crystal  symmetry  method  result
Al2B2CaO7  R32  r2SCAN meta-GGA  density 2.41 g/cm³; energy above competing phases 28 meV/atom; cohesive energy 6.52 eV/atom
Au3Li  Pm-3m  r2SCAN meta-GGA  formation energy -0.4 eV per atom
Cs2Pt  P-3m1  r2SCAN meta-GGA  volume 46 Å³ per atom
Ga4Sr  I4/mmm  DFT (PBEsol)  phonon-limited resistivity at 300 K along the best direction 14.25 μΩ cm; ratio of the highest to the lowest resistivity by direction 2.78; phonon-limited resistivity at 77 K by Ziman's formula 3.48 μΩ cm; rise of the phonon-limited resistivity with temperature at 300 K 0.35 % per K; Drude lifetime of the electrons at 300 K 12.1 fs; plasma energy in PBEsol 4.72 eV